Crystal, Space group, Case, Theory, Remark, Result
TiMg2GeO6, "R3, #146", -, mBJ, -, m_e* 2.44 m_e
Cr3W2Ta3N4, "P4mm, #99", at 6 GPa, PET-OMat-S (machine-learned potential), -, volume per atom 11 Å^3/atom
MgSn2O3, "P4/nmm, #129", -, revTPSS, doubtful: it includes the strain energy of another functional's geometry, E_form -1.7 eV/atom
ThSbTe, "P4/nmm, #129", -, SevenNet-0 (machine-learned potential), -, E_form -1.1 eV/atom
KScPb2Se6, Amm2, -, MACE-MPA-0 (machine-learned potential), -, E_form -0.7 eV/atom
CuZrSi2, "P4/nmm, #129", -, AM05, -, volume per atom 15 Å^3/atom
ordered W0.5Mo0.5Te2, -, ultrathin sheet, PBEsol, -, ionization potential 4.9 eV
Ca2BiTaO6, P21/c, -, SevenNet-l3i5 (machine-learned potential), -, "Hill shear modulus 53.48 GPa; VRH Young's modulus 137.3 GPa; Poisson's ratio (Hill) 0.284; speed of sound (longitudinal, polycrystalline) 5.178 km/s; polycrystalline transverse sound velocity 2.844 km/s; θ_D from elastic constants 389.6 K"